Simulation summary

## β-N₄Si₃, O_N-V_N associate, 3-fold Si-coordinated N site (mean distance 1.73 Å) and 3-fold Si-coordinated N site (mean distance 1.74 Å), total magnetic moment 1 μB for q = +1 and 0 μB for q = 0
r²SCAN + one-dimensional multiphonon theory with HSE06 coupling results
remark: one charge is never the lowest (negative U); from an extrapolated curve; depends on where the coupling is taken; such values missed their lab check badly, and real capture can be far faster
σ_p(T = 300 K) for direct multiphonon capture of a hole at a defect of charge 0: 6.4e-17 cm²

## TiSi₂(001) (Strukturbericht C54, clean surface), surface Si atom (bonded to 2 Si and 4 Ti, and to C of the adsorbate; 0.1 Å above the adsorbate-free surface's top heavy atom) beside intact adsorbed CF3, at a coverage of 0.64/nm²
r²SCAN on r²SCAN+rVV10 geometries results
remark: the thin slab distorts; the surface is metastable, as it has a lower form
ground-state partial charge on Si from Bader analysis: 0.06 e
Bader atomic charge q(Si) in the core-hole final state, hole charge counted: -0.56 e

## added Ir atom in a-Si₄O₅N₂, q = +3, average of the lowest-energy sites of the cells
r2SCAN results
remark: this method missed its lab check; a learned potential made the glass
nearest-neighbour distance from Ir: 1.86 Å

## clean TiN(100) surface, surface Ti atom (bonded to 5 N, and to O of the adsorbate; 0.2 Å above the adsorbate-free surface's top heavy atom) beside the adsorbed product of the step MeOH → OMe* + H* (MeOH dissociates at a bond to H), at a coverage of 0.86/nm²
PBEsol ΔSCF on r²SCAN+rVV10 geometries results
remark: its lab check passed, but had no case like this; the program warned about the relaxation's electronic state; the product may have lower forms
XPS chemical shift of Ti 2p3/2 from the substrate component: 0.74 eV

## NTa (P6̄m2), migration of the iridium interstitial
r2SCAN results
remark: not checked against measurements
E_m in the (001) plane: 2.25 eV
E_m (3D), upper bound: 3.86 eV
solution energy at the highest saddle point, relative to bulk Ir: 14.74 eV

## amorphous In-Ga-Zn oxide (In:Ga:Zn = 1:1:4), O atom (bonded to 1 Ga and 2 Zn at 1.83 to 1.94 Å), defect-free, quenched sample 5
r²SCAN with semicore states results
remark: such values missed their lab check; a learned potential made the glass
nuclear quadrupole coupling constant C_Q of ¹⁷O: 5.22 MHz

## a single Al adatom at a B step (with a triangular microfacet) of Rh(111)
transition-state theory on RPBE with PBEsol's prefactor results
remark: the same calculation in r2SCAN+rVV10 missed its lab check on barriers; the prefactor is assumed, and may be tenfold off
frequency per pathway of exchange descent at the step edge at 25 °C: 1.4e+07 s⁻¹
frequency per pathway of exchange descent at the step edge at 100 °C: 1.7e+08 s⁻¹
frequency per pathway of exchange descent at the step edge at 250 °C: 3e+09 s⁻¹
frequency per pathway of exchange descent at the step edge at 400 °C: 1.5e+10 s⁻¹

## thermal ALD of CuAl2 on Al-terminated θ-CuAl2(001) from Cu(hfac)(cod), then Al(CH3CH(CH2)CH3)3, doses: 10 Pa for 2 s then 100 Pa for 10 s, with 5 s purges, cod: 1,5-cyclooctadiene, hfac: hexafluoroacetylacetonate
a mean-field microkinetic model on r²SCAN+rVV10//rev-vdW-DF2 (worse than guessing on published processes) results
remark: this model missed its lab check; the precursor already loosens a ligand as it lands; the model has no sink for the precursor's carbon, so any that stays limits growth; saturation is unsure, as dense layers rebuild the surface; no growth of CuAl2, with solid Al2O3 favoured; that may be false, as this functional puts deposition too far uphill; the co-reactant alone keeps depositing its own metal
net Al GPC at 100 °C: 0.00 atoms/nm²
net Cu GPC at 100 °C: 0.00 atoms/nm²

## adsorbed GeH₄ on a hydroxylated wurtzite ZnO(101̄0) slab with 3.0 terminal OH, 3.0 bridging OH and 3.0 H₂O per square nanometre, non-dissociative adsorption, θ = 0.75 nm⁻²
r²SCAN+rVV10 results
remark: not checked against measurements
E_slab+ads − E_slab − E_ads,free: -0.32 eV

## gas-phase ion-pair formation e⁻ + Y(allyl)3 → Y(allyl)2⁺ + allyl⁻ + e⁻
PBE0-D3(BJ)//ωB97X-D3(BJ) results
remark: not checked against measurements
thermochemical threshold E_th(0 K): 7.67 eV

## a-InZnO (In:Zn = 1:5), Zn atom (bonded to 4 O; 3.82 Å from the defect) at an O vacancy (charge 0; the missing O was bonded to 2 In and 2 Zn; nearest metals In at 1.2 Å, Zn at 2.0 Å, In at 2.5 Å, Zn at 2.7 Å and Zn at 3.6 Å)
HSE06 on r²SCAN geometries results
remark: such values missed their lab check; a learned potential made the glass
⁶⁷Zn quadrupolar coupling constant C_Q: 12.8 MHz

## a-InZnO (In:Zn = 2:1), O atom (bonded to 2 In and 2 Zn at 1.91 to 2.26 Å), melt-quench model no. 3, without defects
r²SCAN with semicore states results
remark: such values missed their lab check; a learned potential made the glass
nuclear quadrupole coupling constant C_Q of ¹⁷O: 2.06 MHz